DFT results

rearranged form of fluorinated β-Ga2O3(010), with terminal F and bridging F, recoil ejection of GaF from the surface, kick along the outward normal to the group GaF as a whole with ligands that it shared with its neighbours, which has 2 Ga-O, 3 Ga-F and 1 F-Ga bonds to the surface and whose Ga lies 1.57 Å below the highest atom, 1.37 nm² cell at 0 K, one trajectory after a recoil of 14.49 eV by r²SCAN molecular dynamics → angle of its flight from the normal (as the GaF4 comes clear) 4 degrees, kinetic energy of its lateral motion (as the GaF4 comes clear) 0.01 eV, kinetic energy of its rotation and vibration (as the GaF4 comes clear) 1.64 eV, kinetic energy of the slab (as the GaF4 comes clear) 1.11 eV, largest displacement in the slab (as the GaF4 comes clear) 0.37 Å
siloxane-bridged (0001) face of α-quartz SiO2, starting bare, with an added HCl loading of 7.0 per nm², recoil ejection of H from the surface, kick along the outward normal to the H atom and not to its ligands, which has 1 H-Cl bond to the surface or its ligands and lies 0.05 Å below the highest atom, 1.44 nm² cell at 0 K, one trajectory after a recoil of 6.211 eV by r²SCAN molecular dynamics → angle of its flight from the normal (as the H comes clear) 64 degrees, kinetic energy of its lateral motion (as the H comes clear) 1.28 eV, kinetic energy of the slab (as the H comes clear) 0.15 eV, largest displacement in the slab (as the H comes clear) 0.10 Å
amorphous HfO2 with 6.7 OH per nm², then modified (added HCl: 5.0 per nm²), recoil ejection of HfCl2 from the surface, kick along the outward normal to the group HfCl2 as a whole, which has 4 Hf-O and 1 Hf-Cl bonds to the surface and whose Hf lies 1.85 Å below the highest atom, 1.19 nm² cell at 0 K, one trajectory after a recoil of 7.127 eV by r²SCAN molecular dynamics (remark: may be off, as the trajectory didn't conserve energy well; a learned potential made the glass) → angle of its flight from the normal (as the HfCl3(OH) comes clear) 42 degrees, kinetic energy of its lateral motion (as the HfCl3(OH) comes clear) 0.33 eV, kinetic energy of its rotation and vibration (as the HfCl3(OH) comes clear) 0.36 eV, kinetic energy of the slab (as the HfCl3(OH) comes clear) 1.38 eV, largest displacement in the slab (as the HfCl3(OH) comes clear) 2.43 Å
Cl/Cu(110) at a coverage of 8.4 atoms/nm², recoil ejection of Cu from the surface, kick along the outward normal to the Cu atom, which has 7 Cu-Cu and 2 Cu-Cl bonds to the surface and lies 1.82 Å below the highest atom, 0.72 nm² cell at 0 K, one trajectory after a recoil of 6.24 eV by r²SCAN molecular dynamics → angle of its flight from the normal (as the CuCl2 comes clear) 12 degrees, kinetic energy of its lateral motion (as the CuCl2 comes clear) 0.02 eV, kinetic energy of its rotation and vibration (as the CuCl2 comes clear) 0.84 eV, kinetic energy of the slab (as the CuCl2 comes clear) 0.36 eV, largest displacement in the slab (as the CuCl2 comes clear) 0.27 Å